formula; symmetry; case; functional; remark; result
orthorhombic Mo2C; Pbcn; N_i migration, at rest N takes a site of C and pushes that atom out, in the slowest direction, along [100]; r²SCAN + harmonic transition-state theory; "not checked against measurements; the lowest interstitial has a host atom off its site, which may take a high barrier to reach; in the undisturbed crystal it would dissolve less, bind to vacancies more strongly and perhaps move faster; one saddle of the network is mostly a move of host atoms, with an assumed prefactor; most of the impurity would be trapped at vacancies, so a measured diffusivity would be lower; reaching this path from the most stable site may cost more"; "log10 of the diffusivity in m²/s (100 °C) -39.9; log10 of the diffusivity in m²/s (400 °C) -25.2; log10 of the diffusivity in m²/s (800 °C) -18.4; activation energy of diffusion (Arrhenius slope at 400 °C) 2.43 eV; log10 of the diffusion prefactor D0 in m²/s (400 °C) -7.0"
hexagonal Ru; P63/mmc; Ar_i migration, in the slowest direction, along [001]; r²SCAN + harmonic transition-state theory; "not checked against measurements; the small cell strains the interstitial, raising its energy; the small cell strains the saddle, raising its energy; most of the impurity would be trapped at vacancies, so a measured diffusivity would be lower"; "log10 of the diffusivity in m²/s (100 °C) -20.0; log10 of the diffusivity in m²/s (400 °C) -13.9; log10 of the diffusivity in m²/s (800 °C) -11.1; activation energy of diffusion (Arrhenius slope at 400 °C) 1.01 eV; log10 of the diffusion prefactor D0 in m²/s (400 °C) -6.4"
one additional S atom incorporated in an amorphous W2N matrix; -; mean over cells, no tunneling; RPBE + harmonic transition-state theory on rescaled r²SCAN geometries and vibrations; "not checked against measurements; a site's energy may be too low, if the glass itself settled; the glass itself settled at a saddle, which makes this unsure; a cell of the glass isn't fully settled; the settled glass's own saddles weren't calculated, which makes the barrier unsure; a most stable site has a host atom moved to another place, and a lower one may have been missed; mostly host atoms move at a saddle, so the prefactor is poor; an unconverged hop may be higher; leaves out a cell with no converged saddle; for H in metallic glasses such barriers are mostly above the measured ones; a learned potential made the glass; may be off by several orders of magnitude"; "log10 of the diffusivity in m²/s (25 °C) -66.0; log10 of the diffusivity in m²/s (100 °C) -54.0; log10 of the diffusivity in m²/s (400 °C) -32.9"
hexagonal TaN; P-6m2; Ar_i migration, at rest Ar takes a site of N and pushes that atom out, in the slowest direction, within the (001) plane; RPBE + harmonic transition-state theory on rescaled r²SCAN geometries and vibrations; "not checked against measurements; the small cell strains the interstitial, raising its energy; a lower, broken-up form of the interstitial isn't counted; the small cell strains the saddle, raising its energy; a lower path may have been missed; most of the impurity would be trapped at vacancies, so a measured diffusivity would be lower; reaching this path from the most stable site may cost more"; "log10 of the diffusivity in m²/s (100 °C) -44.4; log10 of the diffusivity in m²/s (400 °C) -27.6; log10 of the diffusivity in m²/s (800 °C) -19.9; activation energy of diffusion (Arrhenius slope at 400 °C) 2.78 eV; log10 of the diffusion prefactor D0 in m²/s (400 °C) -6.8"
Al; Fm-3m; He migration by the interstitial mechanism; PBEsol + harmonic transition-state theory on rescaled r²SCAN geometries and vibrations; "not checked against measurements; rough, as the barrier is comparable to kT; most of the impurity would be trapped at vacancies, so a measured diffusivity would be lower"; "log10 of the diffusivity in m²/s (100 °C) -8.1; log10 of the diffusivity in m²/s (400 °C) -7.2; log10 of the diffusivity in m²/s (800 °C) -6.9; activation energy of diffusion (Arrhenius slope at 400 °C) 0.13 eV; log10 of the diffusion prefactor D0 in m²/s (400 °C) -6.3"
trigonal Nb2N; P-31m; C_i migration, at rest C takes a site of N and pushes that atom out, in the slowest direction, along [001]; PBEsol + harmonic transition-state theory on rescaled r²SCAN geometries and vibrations; "not checked against measurements; the lowest interstitial has a host atom off its site, which may take a high barrier to reach; in the undisturbed crystal it would dissolve less, bind to vacancies more strongly and perhaps move faster; reaching this path from the most stable site may cost more"; "log10 of the diffusivity in m²/s (100 °C) -53.0; log10 of the diffusivity in m²/s (400 °C) -32.0; log10 of the diffusivity in m²/s (800 °C) -22.4; activation energy of diffusion (Arrhenius slope at 400 °C) 3.48 eV; log10 of the diffusion prefactor D0 in m²/s (400 °C) -6.0"
hexagonal Ti3SiC2; P63/mmc; H_i migration, no tunneling, in the slowest direction, along [001]; PBEsol + harmonic transition-state theory on rescaled r²SCAN geometries and vibrations; not checked against measurements; "log10 of the diffusivity in m²/s (100 °C) -24.3; log10 of the diffusivity in m²/s (400 °C) -16.0; log10 of the diffusivity in m²/s (800 °C) -12.2; activation energy of diffusion (Arrhenius slope at 400 °C) 1.36 eV; log10 of the diffusion prefactor D0 in m²/s (400 °C) -5.7"
tetragonal Ti2CN; I41/amd; B_i migration, in the fastest direction, within the (001) plane; r²SCAN + harmonic transition-state theory; "not checked against measurements; most of the impurity would be trapped at vacancies, so a measured diffusivity would be lower"; "log10 of the diffusivity in m²/s (100 °C) -21.9; log10 of the diffusivity in m²/s (400 °C) -15.2; log10 of the diffusivity in m²/s (800 °C) -12.0; activation energy of diffusion (Arrhenius slope at 400 °C) 1.12 eV; log10 of the diffusion prefactor D0 in m²/s (400 °C) -6.8"
tetragonal AlTiN2; I41/amd; B_i migration, on the way B takes a site of N and pushes that atom out, in the slowest direction, along [001]; PBEsol + harmonic transition-state theory on rescaled r²SCAN geometries and vibrations; "not checked against measurements; most of the impurity would be trapped at vacancies, so a measured diffusivity would be lower"; "log10 of the diffusivity in m²/s (100 °C) -21.4; log10 of the diffusivity in m²/s (400 °C) -14.9; log10 of the diffusivity in m²/s (800 °C) -11.8; activation energy of diffusion (Arrhenius slope at 400 °C) 1.09 eV; log10 of the diffusion prefactor D0 in m²/s (400 °C) -6.7"
one additional C atom incorporated in an amorphous Ta50N32O18 matrix; -; mean over cells, no tunneling; RPBE + harmonic transition-state theory on rescaled r²SCAN geometries and vibrations; "not checked against measurements; a most stable site has a host atom moved to another place, and a lower one may have been missed; a cell of the glass isn't fully settled; the settled glass's own saddles weren't calculated, which makes the barrier unsure; leaves out a cell with no converged saddle; for H in metallic glasses such barriers are mostly above the measured ones; a learned potential made the glass; may be off by several orders of magnitude"; "log10 of the diffusivity in m²/s (25 °C) -63.7; log10 of the diffusivity in m²/s (100 °C) -52.2; log10 of the diffusivity in m²/s (400 °C) -31.8"
VSi2; P6222; S migration by the interstitial mechanism, on the way S takes a site of Si and pushes that atom out, in the fastest direction, within the (001) plane; r²SCAN + harmonic transition-state theory; "not checked against measurements; an unconverged hop may be higher; most of the impurity would be trapped at vacancies, so a measured diffusivity would be lower; reaching this path from the most stable site may cost more"; "log10 of the diffusivity in m²/s (100 °C) -15.4; log10 of the diffusivity in m²/s (400 °C) -11.5; log10 of the diffusivity in m²/s (800 °C) -9.7; activation energy of diffusion (Arrhenius slope at 400 °C) 0.64 eV; log10 of the diffusion prefactor D0 in m²/s (400 °C) -6.7"
cubic NiSi2; Fm-3m; N_i migration; PBEsol + harmonic transition-state theory on rescaled r²SCAN geometries and vibrations; not checked against measurements; "log10 of the diffusivity in m²/s (100 °C) -10.0; log10 of the diffusivity in m²/s (400 °C) -8.3; log10 of the diffusivity in m²/s (800 °C) -7.7; activation energy of diffusion (Arrhenius slope at 400 °C) 0.26 eV; log10 of the diffusion prefactor D0 in m²/s (400 °C) -6.3"
cubic AlNi; Pm-3m; I_i migration, at rest I takes a site of Al and pushes that atom out; RPBE + harmonic transition-state theory on rescaled r²SCAN geometries and vibrations; "not checked against measurements; the lowest interstitial has a host atom off its site, which may take a high barrier to reach; the small cell strains the interstitial, raising its energy; the small cell strains the saddle, raising its energy; one saddle of the network is mostly a move of host atoms, with an assumed prefactor; most of the impurity would be trapped at vacancies, so a measured diffusivity would be lower; reaching this path from the most stable site may cost more"; "log10 of the diffusivity in m²/s (100 °C) -15.5; log10 of the diffusivity in m²/s (400 °C) -12.2; log10 of the diffusivity in m²/s (800 °C) -10.7; activation energy of diffusion (Arrhenius slope at 400 °C) 0.53 eV; log10 of the diffusion prefactor D0 in m²/s (400 °C) -8.2"
cubic WN; Pm-3m; S_i migration, at rest S takes a site of N and pushes that atom out; r²SCAN+rVV10 + harmonic transition-state theory on rescaled r²SCAN geometries and vibrations; "not checked against measurements; the lowest interstitial has a host atom off its site, which may take a high barrier to reach; in the undisturbed crystal it would dissolve less, bind to vacancies more strongly and perhaps move faster; one saddle of the network is mostly a move of host atoms, with an assumed prefactor; a lower path may have been missed; most of the impurity would be trapped at vacancies, so a measured diffusivity would be lower"; "log10 of the diffusivity in m²/s (100 °C) -71.1; log10 of the diffusivity in m²/s (400 °C) -42.6; log10 of the diffusivity in m²/s (800 °C) -29.3; activation energy of diffusion (Arrhenius slope at 400 °C) 4.74 eV; log10 of the diffusion prefactor D0 in m²/s (400 °C) -7.1"
one additional Cl atom incorporated in an amorphous TiN matrix; -; mean over cells, no tunneling; r²SCAN + harmonic transition-state theory; "not checked against measurements; the glass itself settled at a site, which makes this unsure; a most stable site has a host atom moved to another place, and a lower one may have been missed; one hop may have a higher saddle; an unconverged hop may be higher; mostly host atoms move at a saddle, so the prefactor is poor; a site's energy may be too low, if the glass itself settled; the chain of hops may not join up in DFT; for H in metallic glasses such barriers are mostly above the measured ones; a learned potential made the glass; may be off by several orders of magnitude"; "log10 of the diffusivity in m²/s (25 °C) -76.5; log10 of the diffusivity in m²/s (100 °C) -62.5; log10 of the diffusivity in m²/s (400 °C) -37.8"
hexagonal Ti5Si3; P63/mcm; B_i migration, in the slowest direction, within the (001) plane; RPBE + harmonic transition-state theory on rescaled r²SCAN geometries and vibrations; not checked against measurements; "log10 of the diffusivity in m²/s (100 °C) -46.2; log10 of the diffusivity in m²/s (400 °C) -27.8; log10 of the diffusivity in m²/s (800 °C) -19.3; activation energy of diffusion (Arrhenius slope at 400 °C) 3.05 eV; log10 of the diffusion prefactor D0 in m²/s (400 °C) -5.0"
hexagonal TaB2; P6/mmm; Cl_i migration, in the fastest direction, nearly isotropic; r²SCAN+rVV10 + harmonic transition-state theory on rescaled r²SCAN geometries and vibrations; "not checked against measurements; the real crystal is probably full of vacancies, unlike this ideal one; the small cell strains the interstitial, raising its energy; the small cell strains the saddle, raising its energy; most of the impurity would be trapped at vacancies, so a measured diffusivity would be lower"; "log10 of the diffusivity in m²/s (100 °C) -19.2; log10 of the diffusivity in m²/s (400 °C) -13.7; log10 of the diffusivity in m²/s (800 °C) -11.2; activation energy of diffusion (Arrhenius slope at 400 °C) 0.91 eV; log10 of the diffusion prefactor D0 in m²/s (400 °C) -6.9"
HfC; Fm-3m; Cl migration by the interstitial mechanism, at rest Cl takes a site of C and pushes that atom out; r²SCAN + harmonic transition-state theory; "not checked against measurements; a lower path may have been missed; most of the impurity would be trapped at vacancies, so a measured diffusivity would be lower"; "log10 of the diffusivity in m²/s (100 °C) -80.8; log10 of the diffusivity in m²/s (400 °C) -48.3; log10 of the diffusivity in m²/s (800 °C) -33.3; activation energy of diffusion (Arrhenius slope at 400 °C) 5.39 eV; log10 of the diffusion prefactor D0 in m²/s (400 °C) -7.9"
tetragonal Nb4N3; I4/mmm; Cl_i migration, on the way Cl takes a site of N and pushes that atom out, in the fastest direction, along [001]; r²SCAN + harmonic transition-state theory; "not checked against measurements; the small cell strains the saddle, raising its energy; a lower path may have been missed; most of the impurity would be trapped at vacancies, so a measured diffusivity would be lower"; "log10 of the diffusivity in m²/s (100 °C) -61.2; log10 of the diffusivity in m²/s (400 °C) -36.4; log10 of the diffusivity in m²/s (800 °C) -24.9; activation energy of diffusion (Arrhenius slope at 400 °C) 4.12 eV; log10 of the diffusion prefactor D0 in m²/s (400 °C) -5.5"
trigonal Al3Ni2; P-3m1; P_i migration, at rest P takes a site of Al and pushes that atom out, in the fastest direction, within the (001) plane; RPBE + harmonic transition-state theory on rescaled r²SCAN geometries and vibrations; "not checked against measurements; one saddle of the network is mostly a move of host atoms, with an assumed prefactor; most of the impurity would be trapped at vacancies, so a measured diffusivity would be lower"; "log10 of the diffusivity in m²/s (100 °C) -15.0; log10 of the diffusivity in m²/s (400 °C) -11.2; log10 of the diffusivity in m²/s (800 °C) -9.5; activation energy of diffusion (Arrhenius slope at 400 °C) 0.62 eV; log10 of the diffusion prefactor D0 in m²/s (400 °C) -6.5"
hexagonal AlTi2C; P63/mmc; F_i migration, in the slowest direction, along [001]; PBEsol + harmonic transition-state theory on rescaled r²SCAN geometries and vibrations; "not checked against measurements; one saddle of the network is mostly a move of host atoms, with an assumed prefactor"; "log10 of the diffusivity in m²/s (100 °C) -73.7; log10 of the diffusivity in m²/s (400 °C) -43.2; log10 of the diffusivity in m²/s (800 °C) -29.2; activation energy of diffusion (Arrhenius slope at 400 °C) 5.05 eV; log10 of the diffusion prefactor D0 in m²/s (400 °C) -5.4"
tetragonal Ta4N5; I4/m; H_i migration, no tunneling, in the fastest direction, nearly isotropic; RPBE + harmonic transition-state theory on rescaled r²SCAN geometries and vibrations; not checked against measurements; "log10 of the diffusivity in m²/s (100 °C) -30.5; log10 of the diffusivity in m²/s (400 °C) -19.4; log10 of the diffusivity in m²/s (800 °C) -14.2; activation energy of diffusion (Arrhenius slope at 400 °C) 1.85 eV; log10 of the diffusion prefactor D0 in m²/s (400 °C) -5.5"
W2C; P-31m; Cl migration by the interstitial mechanism, in the fastest direction, within the (001) plane; PBEsol + harmonic transition-state theory on rescaled r²SCAN geometries and vibrations; "not checked against measurements; the barrier for three-dimensional diffusion is at rougher settings; most of the impurity would be trapped at vacancies, so a measured diffusivity would be lower; reaching this path from the most stable site may cost more"; "log10 of the diffusivity in m²/s (100 °C) -18.4; log10 of the diffusivity in m²/s (400 °C) -13.1; log10 of the diffusivity in m²/s (800 °C) -10.6; activation energy of diffusion (Arrhenius slope at 400 °C) 0.89 eV; log10 of the diffusion prefactor D0 in m²/s (400 °C) -6.4"
Mo; Im-3m; I migration by the interstitial mechanism; r²SCAN + harmonic transition-state theory; "not checked against measurements; the small cell strains the interstitial, raising its energy; the small cell strains the saddle, raising its energy; most of the impurity would be trapped at vacancies, so a measured diffusivity would be lower"; "log10 of the diffusivity in m²/s (100 °C) -15.3; log10 of the diffusivity in m²/s (400 °C) -12.1; log10 of the diffusivity in m²/s (800 °C) -10.5; activation energy of diffusion (Arrhenius slope at 400 °C) 0.55 eV; log10 of the diffusion prefactor D0 in m²/s (400 °C) -8.0"